DFT results

The (110) surface of Hf2MoPtSi2 (Pmn21) (9.7 Å film) was studied in BEEF-vdW, where its density of states within about 0.2 eV of the Fermi level equals 0.760 states/eV per atom.
The (001) surface of FeNi2 (Cmcm) (5.2 Å film) was studied in PBEsol, where its work function equals 4.88 eV.
Within PBEsol, Zn-site Hf in CuZn (No. 166) (1-in-16 doping, with +1.5% equibiaxial strain parallel to (111)) is found to have a lattice constant a of 4.182 Å, a lattice constant c of 5.070 Å, a mean distance from the doped site to its 8 nearest neighbours of 2.644 Å and a change in volume per atom of 1.297 %.
A neutral Cd-on-Zn antisite (next to 2 S and 2 Se) in Cd3Zn3S4Se2 (P-4m2) (24-atom cell, from the pure elements) was studied in HSE06 (remark: doubtful: it includes the strain energy of another functional's geometry), where its formation energy equals 0.38 eV.
Within PET-MAD-S 1.6 (machine-learned potential), AgCdHgBSe4 (I-4) is found to have a shear modulus (Hill average) of 20.97 GPa, a Young's modulus (Hill average) of 56.26 GPa, an elastic constant C11 of 79.11 GPa, an elastic constant C12 of 48.92 GPa, an elastic constant C13 of 49.59 GPa and an elastic constant C33 of 78.55 GPa.
Within PET-OMat-S+D3(BJ) (machine-learned potential), neutral interstitial He in cubic BaF2 (24-atom host supercell, Ba-rich regime) is found to have a formation energy of 0.07 eV.
A neutral Lu-on-Ba antisite in Ba2IrLuO6 (No. 225) (calculated in a cell of 30 atoms) was studied in PBEsol, where its density of states within about 0.4 eV of the Fermi level equals 0.426 states/eV per atom, its spin polarisation near the Fermi level equals -42.46 %, its net spin moment of the cell equals 4.987 μB and its largest spin moment on one atom equals 0.796 μB.
Al-site Cr in Al2C3Ti5 MAX phase (1 out of 8) was studied in r2SCAN, where its substitution energy equals 1.86 eV.